Within DFT-r2SCAN, Ba3Al3Ge2SbO14 (space group P321) is found to have a calculated lowest direct bandgap of 4.434 eV.